| Crystal | Symmetry | System | Theory | Remark | Result |
|---|---|---|---|---|---|
| HfZr₂Se₆ | #164 | - | DFT (PBE) | doubtful | density of states within about 0.2 eV of the Fermi level 0.392 states/eV per atom |
| AlGaInSb₃ | #8 | - | r2SCAN meta-GGA | - | mean electron mass 0.05 m_e |
| B₂Al₃P₂As₃ | #44 | - | DFT (PBEsol) | - | volume 18.0 Å³/atom |
| ordered WS₁.₂₅Se₀.₇₅ | #156 | -3% biaxial strain parallel to (0001), zero out-of-plane strain | DFT (PBE) | - | mean electron mass 0.43 m_e |